First-principles data

## γ-tellurium dioxide
r²SCAN results
crystallographic density Dx: 5.57 g/cm3
decomposition energy ΔEd (compound minus competing phases): -64 meV per atom
E_coh: 3.71 eV per atom
experimental value: TeO2 (P41212): cohesive energy 3.495 eV per atom; TeO2 (α (paratellurite), P41212): density 6 g/cm³ (single crystal)

## tetragonal Ga3Os [#136]
r²SCAN results
crystallographic density Dx: 9.30 g/cm3
decomposition energy ΔEd (compound minus competing phases): -143 meV per atom
E_coh: 4.45 eV per atom

## MgCd [Pmma]
r²SCAN results
crystallographic density Dx: 5.44 g/cm3
decomposition energy ΔEd (compound minus competing phases): -32 meV per atom
E_coh: 1.50 eV per atom
DOS(EF): 0.27 per eV per atom

## tetragonal cesium tetraiodoaluminate [#88]
r2SCAN+rVV10 results
crystallographic density Dx: 3.93 g/cm3
decomposition energy ΔEd (compound minus competing phases): 46 meV per atom
E_coh: 2.86 eV per atom

## monoclinic AuAgRb2I6 [#12]
r2SCAN+rVV10 results
crystallographic density Dx: 5.18 g/cm3
decomposition energy ΔEd (compound minus competing phases): 3 meV per atom
E_coh: 2.52 eV per atom

## monoclinic Bi3YO4S2 [#8]
rev-vdW-DF2 results
crystallographic density Dx: 8.02 g/cm3
decomposition energy ΔEd (compound minus competing phases): 44 meV per atom

## orthorhombic Mn2TlF5 [#44]
r2SCAN+U results
crystallographic density Dx: 5.05 g/cm3
decomposition energy ΔEd (compound minus competing phases): 123 meV per atom

## YBiTeS2 [R3m]
r2SCAN+rVV10 results
crystallographic density Dx: 5.80 g/cm3
decomposition energy ΔEd (compound minus competing phases): 60 meV per atom
E_coh: 4.43 eV per atom

## hexagonal B3P3N8 [#174]
PBE results
crystallographic density Dx: 3.33 g/cm3
decomposition energy ΔEd (compound minus competing phases): 173 meV per atom
E_coh: 5.61 eV per atom

## Hf2CO2 [R-3m]
r2SCAN+rVV10 results
crystallographic density Dx: 10.09 g/cm3
decomposition energy ΔEd (compound minus competing phases): 240 meV per atom
E_coh: 7.88 eV per atom

## orthorhombic VAgLiO4 [#74]
r2SCAN+U results
crystallographic density Dx: 4.74 g/cm3
decomposition energy ΔEd (compound minus competing phases): 68 meV per atom

## monoclinic Hg3Cs2I6Br2 [#8]
r²SCAN results
crystallographic density Dx: 4.89 g/cm3
decomposition energy ΔEd (compound minus competing phases): 10 meV per atom
E_coh: 1.87 eV per atom

## Zr2SiC [P63/mmc]
r²SCAN results
crystallographic density Dx: 5.70 g/cm3
decomposition energy ΔEd (compound minus competing phases): 155 meV per atom
E_coh: 6.75 eV per atom
DOS(EF): 0.37 per eV per atom

## full-Heusler GaNbRu2
PBE results
crystallographic density Dx: 10.19 g/cm3
decomposition energy ΔEd (compound minus competing phases): -241 meV per atom
E_coh: 6.27 eV per atom
DOS(EF): 0.07 per eV per atom

## orthorhombic Pd2Sb [#62]
r²SCAN results
crystallographic density Dx: 10.61 g/cm3
decomposition energy ΔEd (compound minus competing phases): 41 meV per atom
E_coh: 3.99 eV per atom
DOS(EF): 0.48 per eV per atom
experimental value: Pd2Sb (naldrettite, Cmc21): density 10.694 g/cm³ (calculated from X-ray cell)

## TiCoGe [P-62m]
PBE results
crystallographic density Dx: 7.19 g/cm3
decomposition energy ΔEd (compound minus competing phases): 12 meV per atom
E_coh: 5.28 eV per atom
DOS(EF): 0.54 per eV per atom

## trigonal Cu9Li5S9 [#156]
r²SCAN results
crystallographic density Dx: 4.20 g/cm3
decomposition energy ΔEd (compound minus competing phases): 26 meV per atom
E_coh: 3.67 eV per atom
DOS(EF): 0.49 per eV per atom

## trigonal CrHg3S2F6 [#164]
r2SCAN+rVV10 results
crystallographic density Dx: 6.46 g/cm3
decomposition energy ΔEd (compound minus competing phases): 72 meV per atom
E_coh: 3.15 eV per atom

## cubic FeNa2KF6 [#225]
r2SCAN+U results
crystallographic density Dx: 2.57 g/cm3
decomposition energy ΔEd (compound minus competing phases): 229 meV per atom

## monoclinic YLu3TeSe5 [#8]
optB86b-vdW results
crystallographic density Dx: 6.73 g/cm3
decomposition energy ΔEd (compound minus competing phases): 5 meV per atom

## hexagonal Ta4ScN5 [#194]
r²SCAN results
crystallographic density Dx: 12.97 g/cm3
decomposition energy ΔEd (compound minus competing phases): 23 meV per atom
E_coh: 7.52 eV per atom
DOS(EF): 0.02 per eV per atom

## Mg4ReN5 [I4]
PBEsol results
crystallographic density Dx: 5.77 g/cm3

## tetragonal Ruddlesden–Popper La4310
r2SCAN+U results
crystallographic density Dx: 7.17 g/cm3
decomposition energy ΔEd (compound minus competing phases): 7 meV per atom
DOS(EF): 0.10 per eV per atom
experimental value: La4Ni3O10 (Fmmm): density 7.16 g/cm³ (powder, 298 K, from literature cell parameters, X-ray density)

## trigonal potassium hexafluorotechnetate(IV) [#164]
r2SCAN+rVV10 results
crystallographic density Dx: 3.74 g/cm3
decomposition energy ΔEd (compound minus competing phases): -156 meV per atom
E_coh: 4.43 eV per atom